Calculated properties

Within r2SCAN+rVV10, Ba₃₁Se₃₂ [Amm2] is found to have a bulk modulus B_0 of 37 GPa.
KNiBO3 [P213] was studied in r2SCAN+U, where its bulk modulus B_0 equals 68 GPa.